First-principles data

We ran r2SCAN+rVV10 on GeBi2SeTe3 in #160 (biaxial ε∥ = +1.2%, (11-20) plane) and found that its lowest optical phonon at the zone centre (negative if imaginary) is 28.53 cm⁻¹.

We ran PBEsol on CdCoRhSc in #44 and found that its volume is 15 Å³/atom.

When Si4CGe3 in Amm2 is calculated with r²SCAN, the energy of formation is 0.2 eV/atom.

We ran r²SCAN on PtMo in #123 (remark: without LO-TO splitting) and found that its top optical phonon is 187 cm-1.